DFT results

r2SCAN on HSE06 geometries run on sapphire (alumina), tantalum interstitial (Ta_i), charge 0, spin 1/2, about C1 symmetry, nucleus: O with 3 Al at 1.81 to 1.93 Å and 1 Ta at 2.18 Å, 2.18 Å from the atom with the most spin (remark: in a test radical the isotropic part was over 25% off the all-electron value) finished: isotropic ¹⁷O hyperfine constant A_iso = -6.98 MHz, ¹⁷O dipolar hyperfine coupling T (A∥ = a_iso + 2T) = -4.98 MHz
DD-PBE0 on HSE06 geometries run on m-zirconia, gallium on the zirconium site adjacent to silicon on the zirconium site (Ga_Zr–Si_Zr), charge 0, spin 1/2, about C1 symmetry, nucleus: O with 1 Si at 1.66 Å and 2 Zr at 2.22 to 2.80 Å, 2.13 Å from the atom with the most spin (remark: a lower, rearranged state exists) finished: isotropic ¹⁷O hyperfine constant A_iso = -68.7 MHz, ¹⁷O dipolar hyperfine coupling T (A∥ = a_iso + 2T) = -62.9 MHz, ¹⁷O quadrupole coupling constant = 5.81 MHz, local spin population from Voronoi analysis = 0.378 electrons
DD-PBE0 on HSE06 geometries run on monoclinic HfO2 (P21/c), C on O's site next to La on Hf's site, charge +2, spin 1/2, on the O site with 3 Hf at a mean 2.08 Å, about C1 symmetry, nucleus: O with 1 C at 1.40 Å and 3 Hf at 2.22 to 2.39 Å, 1.4 Å from the atom with the most spin finished: isotropic ¹⁷O hyperfine constant A_iso = -16.8 MHz, ¹⁷O dipolar hyperfine coupling T (A∥ = a_iso + 2T) = -18.7 MHz, ¹⁷O quadrupole coupling constant = -6.77 MHz, local spin population from Voronoi analysis = 0.104 electrons